Calculated properties

| Formula | Symmetry | Theory | Result |
|---|---|---|---|
| HfPd12Sn3 | P4/mmm | r²SCAN | N(EF) including spin-orbit coupling 0.20 per eV per atom |
| Dy3InS6 | Pnnm | r²SCAN | electron effective mass m* 0.55 mₑ |
| PdPtSi2Y | P4/nmm | r²SCAN | dNN(Pt–Si) 2.39 Å; dNN(Pd–Si) 2.47 Å; dNN(Y–Si) 3.17 Å |
| C5Ca4Co2Ni | C2/m | r²SCAN | second-order elastic constant C46 -2.2 GPa |